Simulation summary

| Compound | Symmetry | Case | Functional | Remark | Result |
|---|---|---|---|---|---|
| FeRuCo6Ni6 | Amm2 | - | PBEsol+DMFT | - | calculated VBM–CBM gap 0.0 eV |
| Ag3AuY2 | P4mm | (110) surface, 5.2 Å film | r2SCAN+SOC | doubtful: it includes the strain energy of another functional's geometry | surface energy γ 1.0 J/m2 |